{"formula": "baddeleyite (zirconium dioxide)", "case": "Bi atom occupying a Zr lattice site (BiZr), total magnetic moment 1 μB for q = 0 and 0 μB for q = -1", "xc": "HSE06 hybrid DFT", "remark": "one charge is never the lowest (negative U); the host also self-traps holes; such values missed their lab check", "full width at half maximum of the emission band at 0 K for hole capture at charge -1 [eV]": 0.53}
{"formula": "cubic Y2O3", "sg": "Ia-3", "case": "Fe on Y's site, on the Y site with 6 O neighbours at a mean 2.28 Å, net spin 4 μB at charge +1 and 5 μB at charge 0", "xc": "HISS", "remark": "such values missed their lab check", "luminescence band width at 0 K for capture of an electron by the defect with charge +1 [eV]": 0.68}
{"formula": "β-gallium(III) oxide", "sg": "C2/m", "case": "vacancy on the O sublattice next to a Li atom occupying a Ga lattice site (VO–LiGa), 3 Ga around the O site (mean 1.91 Å) and 6 O around the Ga site (mean 2.00 Å), M = 1 μ_B for charge -1, 0 μ_B for charge -2, charge -2 in its metastable form", "xc": "r2SCAN meta-GGA", "remark": "one charge is never the lowest (negative U); the host also self-traps holes; such values missed their lab check", "full width at half maximum of the emission band at 0 K for hole capture at charge -2 [eV]": 0.49}
{"formula": "monoclinic hafnia", "case": "vacancy on the O sublattice next to a Ti atom occupying a Hf lattice site (VO–TiHf), O site surrounded by 3 Hf atoms averaging 2.08 Å away, m_tot(q = 0) = 2 μB, m_tot(q = -1) = 1 μB, q = -1 not in its ground-state configuration", "xc": "HISS", "remark": "the host also self-traps holes; such values missed their lab check", "full width at half maximum of the emission band at 0 K for hole capture at charge -1 [eV]": 0.50}
{"formula": "wurtzite aluminum nitride", "sg": "P63mc", "case": "vacancy on the Al sublattice next to a Zn atom occupying an Al lattice site (VAl–ZnAl), total magnetic moment 3 μB for q = -1 and 2 μB for q = -2", "xc": "r2SCAN meta-GGA", "remark": "the spin is unsure; the pair isn't bound at some charges; such values missed their lab check", "luminescence band width at 0 K for capture of an electron by the defect with charge -1 [eV]": 0.47, "full width at half maximum of the emission band at 0 K for hole capture at charge -2 [eV]": 0.47}
{"formula": "wurtzite beryllium oxide", "case": "interstitial H (H_i), total spin moment of 0 μB in the +1 charge state and 1 μB in the 0 charge state, with a metastable structure in the 0 charge state", "xc": "HISS", "remark": "one charge is never the lowest (negative U); such values missed their lab check", "full width at half maximum of the emission band at 0 K for hole capture at charge 0 [eV]": 1.24}
{"formula": "wurtzite gallium nitride", "case": "P atom occupying a N lattice site next to a Ca atom occupying a Ga lattice site (PN–CaGa), total spin moment of 1 μB in the +2 charge state and 0 μB in the +1 charge state, with a metastable structure in the +1 charge state", "xc": "HSE06 hybrid DFT", "remark": "it has rearranged away from the named sites; one charge is never the lowest (negative U); such values missed their lab check", "luminescence band width at 0 K for capture of an electron by the defect with charge +2 [eV]": 0.40}
{"formula": "silicon-I", "case": "S on a lattice site next to S on a lattice site (SSi–SSi), total magnetic moment 0 μB for q = +2 and 1 μB for q = +1", "xc": "HISS", "remark": "such values missed their lab check", "luminescence band width at 0 K for capture of an electron by the defect with charge +2 [eV]": 0.05, "full width at half maximum of the emission band at 0 K for hole capture at charge +1 [eV]": 0.06}
{"formula": "4H-silicon carbide", "case": "interstitial F next to a C-on-Si antisite (F_i–C_Si), Si_h site, net magnetic moment 0 μB when the charge is +1 and 1 μB when it is 0", "xc": "HSE06 hybrid DFT", "remark": "one charge is never the lowest (negative U); such values missed their lab check", "full width at half maximum of the emission band at 0 K for hole capture at charge 0 [eV]": 0.46}
{"formula": "3C-gallium phosphide", "case": "Pt atom occupying a Ga lattice site (PtGa), total magnetic moment 0 μB for q = -1 and 1 μB for q = -2", "xc": "DD-r²SCAN", "remark": "the spin is unsure; a lower electronic state was found; such values missed their lab check", "luminescence band width at 0 K for capture of an electron by the defect with charge -1 [eV]": 0.13}
{"formula": "hexagonal lanthana", "sg": "P-3m1", "case": "Ge atom occupying a La lattice site (GeLa), total spin moment of 1 μB in the 0 charge state and 0 μB in the -1 charge state, with a metastable structure in the 0 charge state", "xc": "HISS", "remark": "one charge is never the lowest (negative U); such values missed their lab check", "luminescence band width at 0 K for capture of an electron by the defect with charge 0 [eV]": 0.56}
{"formula": "diamond (C)", "case": "Mn on C's site, net spin 1 μB at charge 0 and 0 μB at charge -1", "xc": "HISS", "remark": "such values missed their lab check", "luminescence band width at 0 K for capture of an electron by the defect with charge 0 [eV]": 0.13, "full width at half maximum of the emission band at 0 K for hole capture at charge -1 [eV]": 0.12}
{"formula": "beta-Si3N4", "sg": "P63/m", "case": "Ti on Si's site next to interstitial H, net spin 0 μB at charge -1 and 1 μB at charge -2", "xc": "r2SCAN meta-GGA", "remark": "such values missed their lab check", "full width at half maximum of the emission band at 0 K for hole capture at charge -2 [eV]": 0.55}
{"formula": "HfZrO4 (HZO)", "sg": "Pc", "case": "N atom occupying an O lattice site (NO), O site, 2 Hf + 2 Zr neighbours at a mean 2.19 Å, net moment 0 μB at charge +5 and 1 μB at charge +4, metastable form at charge +5", "xc": "DD-r²SCAN", "remark": "it has rearranged away from the named sites; a lower electronic state was found; one charge is never the lowest (negative U); an unsure charge correction; a lower structure may be missing; such values missed their lab check", "luminescence band width at 0 K for capture of an electron by the defect with charge +5 [eV]": 0.59}
{"formula": "α-Al2O3", "sg": "R-3c", "case": "As on Al's site, net spin 0 μB at charge 0 and 1 μB at charge -1", "xc": "DD-r²SCAN", "remark": "such values missed their lab check", "full width at half maximum of the emission band at 0 K for hole capture at charge -1 [eV]": 0.61}
{"formula": "zinc-blende gallium arsenide", "case": "interstitial H next to a S atom occupying an As lattice site (H_i–S_As), total spin moment of 0 μB in the +2 charge state and 1 μB in the +1 charge state, with a metastable structure in the +1 charge state", "xc": "HSE06 hybrid DFT", "remark": "one charge is never the lowest (negative U); the pair isn't bound at some charges; such values missed their lab check", "full width at half maximum of the emission band at 0 K for hole capture at charge +1 [eV]": 0.20}
{"formula": "quartz (silica)", "sg": "P3221", "case": "interstitial H next to a C atom occupying a Si lattice site (H_i–C_Si), total spin moment of 1 μB in the 0 charge state and 0 μB in the -1 charge state, with a metastable structure in the 0 charge state", "xc": "DD-r²SCAN", "remark": "one charge is never the lowest (negative U); such values missed their lab check", "full width at half maximum of the emission band at 0 K for hole capture at charge -1 [eV]": 0.58}
{"formula": "zircon-type hafnium silicate", "case": "Cu atom occupying a Hf lattice site (CuHf), total magnetic moment 3 μB for q = 0 and 2 μB for q = -1", "xc": "DD-r²SCAN", "remark": "the same atoms are lower as another defect; the spin is unsure; such values missed their lab check", "luminescence band width at 0 K for capture of an electron by the defect with charge 0 [eV]": 0.63, "full width at half maximum of the emission band at 0 K for hole capture at charge -1 [eV]": 0.46}
{"formula": "InGaZnO4 (IGZO)", "sg": "P2/m", "case": "vacancy on the Zn sublattice next to a Ga-on-Zn antisite (VZn–GaZn), cation-ordered structure, total magnetic moment 1 μB for q = +2 and 0 μB for q = +1", "xc": "DD-r²SCAN", "remark": "one charge is never the lowest (negative U); such values missed their lab check", "luminescence band width at 0 K for capture of an electron by the defect with charge +2 [eV]": 0.59}